First-principles data

compound  case  theory  remark  net Bader charge on the reacting Pt atom at the saddle point [e]  net Bader charge on the reacting Xe atom at the saddle point [e]  net Bader charge on the reacting F atom at the saddle point [e]
bare Pt(111)  etch step XeF2(g) → F (on 1 Pt) + XeF (on 1 Pt) (XeF2 breaking its Xe-F bond), 1.07 nm² cell  r²SCAN+rVV10  a structure isn't fully relaxed  0.19  0.88  -0.60